HSE06+D3 gives a two-dimensional (2D) nanosheet of magnesium tin zinc oxide MgSn<sub>4</sub>ZnO<sub>6</sub> (Cm) (2 layers) an electron effective mass of 0.91 m_e.

DFT (r2SCAN) gives an In-for-Pd substitution (In<sub>Pd</sub>) (13-fold site) in lanthanum rhodium palladium boride La<sub>2</sub>Rh<sub>2</sub>Pd<sub>4</sub>B (P4/mmm) (1 in 16) a substitutional energy of 0.86 eV.

BEEF-vdW gives BaSc<sub>4</sub>Al<sub>5</sub> intermetallic (P4/mmm) a N(E) within ~0.4 eV of E<sub>F</sub> of 0.627 states/eV per atom.

MS1 predicts that a (100)-oriented surface of Ni<sub>2</sub>CuIn intermetallic (I4/mmm) (7.7 Å film) has a N(E) within ~0.2 eV of E<sub>F</sub> of 0.635 states/eV per atom.

DFT (r2SCAN) predicts that a two-dimensional (2D) nanosheet of Co<sub>2</sub>TeO<sub>3</sub>Cl<sub>2</sub> (P2<sub>1</sub>/m) (2 layers) has an ionization potential (IP) of 6.76 eV.

DFT (LDA) gives Au substituting for W in WAlO4 (C2/m) (1 in 6) a total spin moment m<sub>s</sub> of the cell of 1 Bohr magnetons and a highest spin magnetic moment among all atomic sites of 0.479 Bohr magnetons.

TASK gives a neutral Ag vacancy (site 2 of 2) in NaAg2SbBr6 (R3) (30-atom cell) (remark: doubtful: the moment doesn't fit the electron count, so bands are partly filled on this k-mesh) a theoretical largest gap near E<sub>F</sub> of 3.020 eV and a theoretical energy of the lowest unoccupied state relative to the highest occupied state of 0.000 eV.

DFT (r2SCAN) gives the (001) surface of MgCd2SSe2 (Immm) (11.7 Å film) an ionization potential (IP) of 5.56 eV.

DFT (r2SCAN) predicts that an As-for-Pd substitution (As<sub>Pd</sub>) in TaPd intermetallic (P4/nmm) (1 in 16) has an a-axis lattice constant of 3.297 angstrom, a length of lattice vector c of 6.047 angstrom, an average of the 14 shortest interatomic distances from the doping site of 2.970 angstrom and a per-atom volume change ΔV/V<sub>0</sub> of 0.265 %.

DFT (r2SCAN) gives Zr substituting for Hf in HfMoFe4 (F-43m) (1 in 4) an a-axis lattice constant of 6.927 angstrom, an average of the 16 shortest interatomic distances from the doping site of 2.913 angstrom and a per-atom volume change ΔV/V<sub>0</sub> of 0.340 %.

DFT (r2SCAN) gives the hafnium tantalum niobium nitride HfTa<sub>2</sub>NbN<sub>4</sub> (P3m1) a N(E) within ~0.2 eV of E<sub>F</sub> of 0.201 states/eV per atom.

r2SCAN+D3(BJ) predicts that a (11-20)-oriented surface of zirconium niobium aluminum carbide Zr<sub>3</sub>NbAl<sub>2</sub>C<sub>2</sub> (P3m1) (6.5 Å film) has a N(E) within ~0.2 eV of E<sub>F</sub> of 0.556 states/eV per atom.

hybrid DFT (HSE06) gives a (001)-oriented surface of Rh<sub>2</sub>ZnIn<sub>5</sub> intermetallic (P4<sub>2</sub>/m) (3.6 Å film) a theoretical band-gap energy of 0.00 eV.

DFT-PBEsol gives a Sn-for-P substitution (Sn<sub>P</sub>) in MgZnSi<sub>2</sub>P<sub>4</sub> (I-4) (1 in 16) (remark: doubtful) a substitutional energy of 2.14 eV.

vdW-DF3-opt1 predicts that the neutral Sb self-interstitial (Sb<sub>i</sub>) in SbTeI (C2/m) (36-atom cell, from the pure elements) (remark: doubtful: it includes the strain energy of another functional's geometry) has an E<sub>form</sub> of 1.69 eV.

MGGAC gives a two-dimensional (2D) nanosheet of PbFAt (P4/nmm) (2 layers) a theoretical minimum direct band gap of 2.369 eV.

LAK predicts that Ag<sub>3</sub>VSSe<sub>3</sub> (R3m) has a theoretical largest gap near E<sub>F</sub> of 0.837 eV and a theoretical energy of the lowest unoccupied state relative to the highest occupied state of 0.837 eV.

DFT (r2SCAN) gives the titanium molybdenum carbide Ti<sub>4</sub>MoC<sub>4</sub> (I4/m) an atomic volume of 11.2 Å3/atom.

rMS-RPBEl gives Ge substituting for Ga in V6IrGa (Pm-3) (1 in 4) (remark: doubtful: it includes the strain energy of another functional's geometry) a substitutional energy of -0.44 eV.

DFT-PBEsol gives a (110)-oriented surface of NbIr<sub>4</sub>Al<sub>5</sub> intermetallic (P4/mmm) (6.3 Å film) a N(E) within ~0.2 eV of E<sub>F</sub> of 0.624 states/eV per atom.

DFT (r2SCAN) gives the cesium copper fluoride CsCuF<sub>3</sub> (I4/mcm) an a-axis lattice constant of 6.472 angstrom, a length of lattice vector c of 7.841 angstrom, a mass per unit volume of 5.125 g/cm3, a mean nearest-neighbour distance of 2.105 angstrom and a shortest interatomic distance of 1.839 angstrom.

DFT (LDA) gives a neutral Se interstitial in Mg2Pb5S4Se3 (R3m) (42-atom cell, from the pure elements) (remark: doubtful: it includes the strain energy of another functional's geometry) an E<sub>form</sub> of 1.30 eV.

SevenNet-0 (machine-learned potential) gives a (11-20)-oriented surface of thallium tantalum fluoride TlTaF<sub>6</sub> (R-3m) (11.6 Å film) a surface energy per unit area of 0.10 J m⁻².

r2SCAN+rVV10 predicts that a (11-20)-oriented surface of NiAgCu<sub>2</sub>Al<sub>6</sub> intermetallic (P3m1) (6.2 Å film) has a workfunction of 4.68 eV.

DFT (LDA) gives the titanium gallium carbide Ti<sub>2</sub>GaC (R3m) a N(E) within ~0.4 eV of E<sub>F</sub> of 0.436 states/eV per atom.

hybrid DFT (HSE06) gives a (010)-oriented surface of sodium nickel oxide NaNiO<sub>2</sub> (P2<sub>1</sub>/c) (7.5 Å film) a N(E) within ~0.2 eV of E<sub>F</sub> of 0.239 states/eV per atom, an electron spin polarization in an energy window around E<sub>F</sub> of 100 % and a highest spin magnetic moment among all atomic sites of 1.645 Bohr magnetons.

hybrid DFT (HSE06) gives the (010) surface of Mg2CdZnO4 (Cm) (5.0 Å film) a theoretical band-gap energy of 3.22 eV.

hybrid DFT (HSE06) gives a (0001)-oriented surface of TaNb<sub>2</sub>Co<sub>9</sub> intermetallic (R-3m) (18.5 Å film) a magnetic moment per atom of 0.67 μB/atom.

DFT (r2SCAN) gives CrRh<sub>8</sub> intermetallic (I4/mmm) an a-axis lattice constant of 8.021 angstrom, a length of lattice vector c of 3.766 angstrom, a mass per unit volume of 12.00 g/cm3, a mean nearest-neighbour distance of 2.613 angstrom and a shortest interatomic distance of 2.582 angstrom.

TASK gives ScNi<sub>2</sub>AsO<sub>6</sub> (R3) a theoretical largest gap near E<sub>F</sub> of 2.250 eV and a theoretical energy of the lowest unoccupied state relative to the highest occupied state of 2.250 eV.

optB86b-vdW gives a Sc-for-Yb substitution (Sc<sub>Yb</sub>) in ytterbium lead oxide Yb<sub>3</sub>PbO (Pm-3m) (16.7% Sc) a N(E) within ~0.4 eV of E<sub>F</sub> of 0.466 states/eV per atom.

DFT (LDA) gives α-MoB<sub>2</sub> a N(E) within ~0.4 eV of E<sub>F</sub> of 0.486 states/eV per atom.